DD-RSH-CAM predicts that interstitial Fe in alpha-Si3N4 (space group P31c) has a distance from the Fe atom to its nearest neighbour, N (charge +2) of 2.26 Å, a distance from the Fe atom to its nearest neighbour, N (charge +1) of 2.33 Å, a distance from the Fe atom to its nearest neighbour, N (charge -1) of 2.34 Å and a distance from the Fe atom to its nearest neighbour, N (charge -3) of 2.18 Å. HSE06 hybrid DFT gives an iron-on-scandium substitution in ordered Sc0.125Al0.875N (space group Cm) (an ordered alloy) a distance from the Fe atom to its nearest neighbour, N (charge +2) of 1.83 Å, a displacement of the Fe atom from the lattice site (charge +2) of 0.03 Å, a distance from the Fe atom to its nearest neighbour, N (charge +1) of 1.88 Å, a displacement of the Fe atom from the lattice site (charge +1) of 0.04 Å, a distance from the Fe atom to its nearest neighbour, N (charge 0) of 1.95 Å and a displacement of the Fe atom from the lattice site (charge 0) of 0.05 Å. r2SCAN meta-GGA gives an iron-on-aluminum substitution in wurtzite AlN (space group P6_3mc) a distance from the Fe atom to its nearest neighbour, N (charge -1) of 2.02 Å and a displacement of the Fe atom from the lattice site (charge -1) of 0.01 Å. HSE06 hybrid DFT gives the iron interstitial in ordered Ga0.125Al0.875N (space group Cm) (an ordered alloy) a distance from the Fe atom to its nearest neighbour, N (charge +3) of 1.98 Å, a distance from the Fe atom to its nearest neighbour, N (charge +2) of 2.08 Å, a distance from the Fe atom to its nearest neighbour, N (charge +1) of 2.06 Å, a distance from the Fe atom to its nearest neighbour, N (charge 0) of 1.97 Å and a distance from the Fe atom to its nearest neighbour, N (charge -2) of 1.87 Å. DD-RSH-CAM gives an iron-on-yttrium substitution in YAl3N4 (space group Cm) (an ordered alloy) a distance from the Fe atom to its nearest neighbour, N (charge +3) of 1.88 Å, a displacement of the Fe atom from the lattice site (charge +3) of 0.10 Å, a distance from the Fe atom to its nearest neighbour, N (charge +1) of 1.91 Å, a displacement of the Fe atom from the lattice site (charge +1) of 0.11 Å, a distance from the Fe atom to its nearest neighbour, N (charge 0) of 1.93 Å and a displacement of the Fe atom from the lattice site (charge 0) of 0.03 Å. DD-RSH-CAM gives Fe on Al's site in InAl7N8 (space group Cm) (an ordered alloy, on the 2a site with 4 N neighbours at a mean 1.91 Å) a distance from the Fe atom to its nearest neighbour, N (charge +1) of 1.94 Å, a displacement of the Fe atom from the lattice site (charge +1) of 0.05 Å, a distance from the Fe atom to its nearest neighbour, N (charge 0) of 1.96 Å, a displacement of the Fe atom from the lattice site (charge 0) of 0.01 Å, a distance from the Fe atom to its nearest neighbour, N (charge -1) of 2.06 Å and a displacement of the Fe atom from the lattice site (charge -1) of 0.02 Å.